EAM (force field) gives Fe3Pd3PtNi2 (space group Cm) a bulk modulus of 162 GPa.
PBEsol gives Cs4RuO4 (space group C2/m) a bulk modulus of 26 GPa.
PBEsol predicts that NiGe4 (space group P4/nbm) has a bulk modulus of 79 GPa.
r²SCAN predicts that CdSnSb2 (space group I-42d) has a bulk modulus of 43 GPa.
PET-OMat-S (machine-learned potential) gives TaNb3W4 (space group I4mm) a bulk modulus of 226 GPa.
r²SCAN predicts that orthorhombic PtSi (space group Pnma) has a bulk modulus of 189 GPa.
SevenNet-l3i5+D3(BJ) (machine-learned potential) gives GeSSe (space group P21/c) a bulk modulus of 16 GPa.
MACE-MPA-0+D3(BJ) (machine-learned potential) gives CuBi3O6 (space group P2/m) a bulk modulus of 98 GPa.